Compound; Space group; Case; Theory; Remark; Result
CoNiCl₆; P3̄1m, no. 162; under uniaxial strain of +3% in the [0001] direction; r2SCAN+rVV10; doubtful: the average over energy may be far from the value at the Fermi level itself, and can even change the other way; electronic density of states near the Fermi level (within about 0.2 eV) 0.479 states/eV per atom
cubic Laves phase TaCo₂; -; -; PBEsol+SOC; -; "electronic density of states near the Fermi level (within about 0.2 eV) 1.452 states/eV per atom; highest spin moment of any atom 0.363 μB; maximum magnitude of the site-projected orbital moment 0.029 μB"
Pd₂Cu₂Sn; C2/m, no. 12; +3% biaxial strain parallel to (001), zero out-of-plane strain; rev-vdW-DF2; -; electronic density of states near the Fermi level (within about 0.2 eV) 0.413 states/eV per atom
dimolybdenum boride; P3̄1m, no. 162; using the Mo₂C cell parameters; GAM; -; electronic density of states near the Fermi level (within about 0.2 eV) 0.539 states/eV per atom
BiInAs2; R3m; -; HSE06; -; "electronic density of states near the Fermi level (within about 0.2 eV) 0.403 states/eV per atom; average band velocity magnitude at EF 6.549 10⁵ m/s"
ordered Ge₁.₅Si₁.₅C; Pm, no. 6; +0.5% biaxial strain parallel to (001); AM05; -; electronic density of states near the Fermi level (within about 0.2 eV) 0.162 states/eV per atom
TiIrRhGa; I4̄m2, no. 119; -; r²SCAN; -; "electronic density of states near the Fermi level (within about 0.2 eV) 0.254 states/eV per atom; average band velocity magnitude at EF 6.947 10⁵ m/s"
W₄Mo₃; I4/mmm, no. 139; +2% [110] uniaxial strain, lateral dimensions fixed; TASK; doubtful; electronic density of states near the Fermi level (within about 0.2 eV) 0.419 states/eV per atom
Mg4Rh2PtAu; R-3m; +1% biaxial strain in the (0001) plane; MS0; -; electronic density of states near the Fermi level (within about 0.2 eV) 0.150 states/eV per atom
Mg₂In₃; R3̄m, no. 166; -; GGA-PBEsol; -; electronic density of states near the Fermi level (within about 0.2 eV) 0.368 states/eV per atom
ScPd₂Sb; Fm3̄m, no. 225; -; mBEEF; -; "electronic density of states near the Fermi level (within about 0.2 eV) 0.319 states/eV per atom; average band velocity magnitude at EF 5.063 10⁵ m/s"
Ti2Al2WRu3; P4mm; -; GGA-PBEsol; -; "electronic density of states near the Fermi level (within about 0.2 eV) 0.682 states/eV per atom; G_Hill 84.29 GPa; E_Hill 224.0 GPa; c11 329.1 GPa; c12 168.5 GPa; c13 172.1 GPa"